First-principles data

Within r²SCAN, Hf2V3P2 [C2/m] is found to have a d(log moment)/d(log volume) of 12.4 and an incompressibility K of 177 GPa.

Ca2Co2Ga3 [C2/m] was studied in r²SCAN, where its d(log moment)/d(log volume) equals 1.93 and its incompressibility K equals 66.1 GPa.

Within r²SCAN, MgCrIr4Ga2 [No. 123] is found to have a d(log moment)/d(log volume) of 0.86 and an incompressibility K of 229 GPa.

MgCo6As4 [No. 187] was studied in r²SCAN, where its d(log moment)/d(log volume) equals 3.57 and its incompressibility K equals 152 GPa.